Calculated properties

1. gaseous ZrF2Cl, name: chlorodifluorozirconium: ωB97M-V//ωB97X-D3(BJ) Zr 4d AO contribution to the excess-electron MO (optimized anion) 52 %, Zr 5s AO contribution to the excess-electron MO (optimized anion) 45 %, root-mean-square orbital radius r_rms of the excess electron (relaxed anion) 2.0 Å
2. gas-phase dissociative ionization e⁻ + BH(OMe) → B(OMe)⁺ + H + 2 e⁻: r2SCAN-D4//ωB97X-D3(BJ) (remark: not checked against measurements) thermodynamic threshold (T = 0 K) 11.31 eV
3. TaP [I41md, #109]: rev-vdW-DF2 ω_max (no LO–TO splitting) 427 cm^-1, E_ZPE 0.047 eV/atom, molar vibrational entropy at 298 K (per mole of formula units) 49.8 J/(mol K)
4. a free-standing (001) film of 6 cation layers cut from anatase (I41/amd) TiO2, 2×2 cell, with 1 NH3 taken up on each face per 57 Å² cell: r2SCAN+rVV10 (remark: not checked against measurements) layer-averaged cation Bader charge (cation layer 1 from the surface, mean of top and bottom) 2.26 e, layer-averaged cation Bader charge (cation layer 2 from the surface, mean of top and bottom) 2.36 e, layer-averaged cation Bader charge (cation layer 3 from the surface, mean of top and bottom) 2.36 e